Computed values

## ScGa$_2$Al$_3$ (space group C2/c)
r²SCAN results
Fermi-level DOS projected onto Sc 3d orbitals (per eV per Sc atom): 0.63
Fermi-level DOS projected onto Ga 4s orbitals (per eV per Ga atom): 0.067
Fermi-level DOS projected onto Ga 4p orbitals (per eV per Ga atom): 0.27
Fermi-level DOS projected onto Al 3p orbitals (per eV per Al atom): 0.21

## InGaSn (space group Fmmm)
r²SCAN results
magnitude of C$_Q$(Ga): 8.49 MHz
highest nuclear quadrupole resonance frequency of gallium: 4.48 MHz
principal EFG component V$_{zz}$ at the Sn site: -2.34 ×10²¹ V/m²
EFG asymmetry parameter η at the Sn site: 0.72

## Sr$_2$CdP$_2$ (space group Cmc2$_1$)
r²SCAN+rVV10 results
electron band mass: 0.22 m_0

## Hf$_2$ZnGa (space group P4/mmm)
r²SCAN results
Hf 5d orbital occupancy per atom: 3.3
centre of gravity of the occupied Hf 5d states with respect to the Fermi energy: -2.07 eV
Zn 3d orbital occupancy per atom: 9.9
centre of gravity of the occupied Zn 3d states with respect to the Fermi energy: -7.46 eV
Ga 4s orbital occupancy per atom: 1.1
centre of gravity of the occupied Ga 4s states with respect to the Fermi energy: -7.11 eV